| crystal | space group | case | method | result |
|---|---|---|---|---|
| CsAgSe | No. 129 | - | DFT (PBEsol) | formation energy -0.65 eV atom⁻¹ |
| Ti$_3$Sn | No. 221 | uniaxially strained by -0.5% along [111] | DFT (r2SCAN) | electronic density of states near the Fermi level (within about 0.2 eV) 1.214 states/eV per atom; strain energy 0.328 meV per atom; uniaxial tensile stress (negative in compression) -1.177 GPa |